{"compound": "amorphous InGaZnO4 (cooled at 3 K/ps)", "system": "O atom (bonded to 2 In and 2 Zn; 2.32 Å from the defect) at an O vacancy (charge +2; the missing O was bonded to 2 In, 1 Ga and 1 Zn; nearest metals Zn at 2.0 Å, In at 2.4 Å, Ga at 2.6 Å, In at 2.8 Å and Zn at 3.2 Å)", "method": "HSE06 on r2SCAN geometries", "remark": "such values missed their lab check; a learned potential made the glass", "C_Q(¹⁷O) [MHz]": -4.05}